DFT results

ordinary Si-Si bond near the interface between SiO$_2$ and Si(001) (model 3), 1.6 Å into the Si from interface 1, total charge 0, reaction: Si-Si + HCl → Si-Cl + H-Si; r²SCAN (remark: one path at one site in one model; more than one step, with one saddle converged; not checked against measurements); energy of the transition state relative to the neutral site alone and HCl in the gas: 1.90 eV